Within r²SCAN+rVV10//rev-vdW-DF2, the surface reaction CpH(ads) → Cp(ads) + H(ads) on NiSi(111) with Ni/Si termination (remark: the same calculation in rev-vdW-DF2 missed its lab check) is found to have a forward barrier Ea,fwd, referenced to the adsorbed reactant of 0.92 eV and an ETS − E(gas-phase reactant) of -1.38 eV.
the reaction Ni(CH3CH(CH3)NC(CH3)NC(CH3)CH3)(iPr-amd)* → Ni(iPr-amd)* + CH3CH(CH3)NC(CH3)NC(CH3)CH3* on Al/Ni-terminated NiAl(110) (iPr-amd: N,N'-diisopropylacetamidinate) was studied in rev-vdW-DF2 (remark: this method missed its lab check), where its forward barrier Ea,fwd, referenced to the adsorbed reactant equals 0.95 eV.